Simulation summary

With r2SCAN+rVV10, we obtain for the reaction O-H* + Hf(NMe2)4 → O-Hf(NMe2)3* + HNMe2 (Hf(NMe2)4 = tetrakis(dimethylamido)hafnium) at a full inhibitor layer of tris(dimethylamino)(methyl)silane (bound by SiMe(NMe2)3 + H* → SiC5H15N2* + C2H7N; 1.4 per nm²) on non-crystalline SiO2 with 4.1 surface OH groups per square nanometer (1.45 nm² cell) (remark: one patch of a glass that a learned potential made; the slab has a lower form) a Bader charge of the reacting O atom at the transition state of -1.58 e, a Bader charge of the reacting H atom at the transition state of 0.50 e, a Bader charge of the reacting Hf atom at the transition state of 2.40 e and a Bader charge of the reacting N atom at the transition state of -1.23 e.
Calculations on the reaction O-SiH3* + H2O → O-SiH2(OH)* + H2 (co-reactant's ligand exchange; following O-H* + SiH3(NiPr2) → O-SiH3* + HNiPr2; the grafted Si is bonded to one O of the surface) on amorphous InGaZnO4 with 6.9 OH per nm² (1.16 nm² cell) with r2SCAN+rVV10 (remark: one patch of a glass that a learned potential made) yield a Si-O bond length of the newly formed bond in the product of 1.63 angstrom and a H-O bond length of the newly formed bond in the product of 0.96 angstrom.